Computed values

Li2SiO3 (Cmc2_1, #36), with r2SCAN cell and atomic positions by HISS -> theoretical band-gap energy 8.24 eV